{"compound": "surface reaction Ru(acac)3(ads) → Ru(acac)2(ads) + acac(ads) on Ru(10-15) at an initial B coverage of 10.6 nm⁻²", "system": "1.69 nm² cell, acac: acetylacetonate", "method": "optB88-vdW//rev-vdW-DF2", "remark": "the same calculation in rev-vdW-DF2 missed its lab check on clean surfaces' barriers; the surface itself rearranges; the search may have missed a lower arrangement of the layer; DFT didn't follow the whole path", "TS energy vs. gas-phase reactant [eV]": -2.46}
{"compound": "loss of one H atom from adsorbed CH3CH2I to the Mo(110) surface, leaving CH2CH2I* and H*, at a chlorine precoverage of 8.9 atoms per nm²", "system": "supercell area of 1.12 nm²", "method": "RPBE//rev-vdW-DF2", "remark": "the barrier may be too high, as the path starts above the reactants' lowest state; the layer rearranges into a higher form than its reference, and a lower one may exist", "TS energy vs. gas-phase reactant [eV]": 2.75}